Simulation summary

compound & system & theory & remark & ⟨d⟩ of the stretching bonds [Å] \\
\hline
(0001)-oriented β-Si3N4 with 6.0 NH2 and 6.0 NH surface species per nm² & band of the antisymmetric C-H stretch of CH2 bonded to two C (mixed with the antisymmetric C-H stretch of CH3 bonded to C; one mode per cell) at the reacting site after the step N-H* + Si(nPr)(OMe)3 → N-Si(nPr)(OMe)2* + MeOH, in-plane cell area of 1.5 nm² & PBEsol & the product may have lower forms & 1.106 \\